DFT results

With r2SCAN+rVV10, we obtain for the tetragonal (P42/nmc) phase of ZrO2 doped with Gd on 6.25% of cation sites, with 1.56% of the O sites vacant for charge compensation (lattice-matched to the polar phase's (001) plane under -3% biaxial strain, own minimum-energy orientation, cation disorder from a single Zr30Gd2O63 SQS) (remark: this method missed its lab check) a total energy difference with respect to the Pca2_1 ferroelectric film of -37.3 meV per formula unit.

With DFT-PBEsol, we obtain for antipolar Pbca-Hf0.5Zr0.5O2 with 6.25% of the host cations replaced by lanthanum and 1.56% of the oxygen sites left vacant to compensate (lattice-matched to the polar phase's (001) plane under -1% biaxial strain, own minimum-energy orientation, cation disorder from a single Hf15Zr15La2O63 SQS) (remark: not checked against measurements) a total energy difference with respect to the Pca2_1 ferroelectric film of -12.0 meV per formula unit.

With HSE06 on r2SCAN+rVV10 geometries, we obtain for antipolar orthorhombic (Pbca) Hf0.5Zr0.5O2 doped with 6.25 cat.% Ce (lattice-matched to the polar phase's (111) plane under +2% biaxial strain, own minimum-energy orientation, cation disorder from a single Hf15Zr15Ce2O64 SQS) (remark: not checked against measurements) a total energy difference with respect to the Pca2_1 ferroelectric film of 0.8 meV per formula unit.

Calculations on the tetragonal (P42/nmc) phase of ZrO2 doped with Y on 6.25% of cation sites, with 1.56% of the O sites vacant for charge compensation (lattice-matched to the polar phase's (001) plane under +1% biaxial strain, own minimum-energy orientation, cation disorder from a single Zr30Y2O63 SQS) with DFT (LDA) (remark: the same calculation in r2SCAN+rVV10 missed its lab check) yield a total energy difference with respect to the Pca2_1 ferroelectric film of 8.8 meV per formula unit.

Calculations on antipolar orthorhombic (Pbca) ZrO2 doped with 6.25 cat.% Ce (lattice-matched to the polar phase's (001) plane under -1% biaxial strain, own minimum-energy orientation, cation disorder from a single Zr30Ce2O64 SQS) with r2SCAN+rVV10 (remark: not checked against measurements) yield a total energy difference with respect to the Pca2_1 ferroelectric film of -14.9 meV per formula unit.

Calculations on polar orthorhombic (Pca21) HfO2 (pinned to the (101) surface mesh of the polar phase at 0% biaxial strain, own lowest-energy film orientation) with HSE06 on r2SCAN+rVV10 geometries (remark: not checked against measurements) yield a total energy difference with respect to the Pca2_1 ferroelectric film of 0.0 meV per formula unit.

Calculations on antipolar orthorhombic (Pbca) ZrO2 with Sc on 6.25% of the cation sites and compensating vacancies on 1.56% of the O sites (clamped to the polar phase's (001) plane at -2% biaxial strain, in its own lowest orientation, one quasi-random Zr30Sc2O63 cell) with DFT (r2SCAN) (remark: not checked against measurements) yield a total energy difference with respect to the Pca2_1 ferroelectric film of -36.4 meV per formula unit.

With HSE06 on r2SCAN+rVV10 geometries, we obtain for ZrO2, tetragonal, S.G. P42/nmc, 6.25% of cation sites occupied by Ti (lattice-matched to the polar phase's (111) plane under 0% biaxial strain, own minimum-energy orientation, cation disorder from a single Zr30Ti2O64 SQS) (remark: the same calculation in r2SCAN+rVV10 missed its lab check) a total energy difference with respect to the Pca2_1 ferroelectric film of 17.3 meV per formula unit.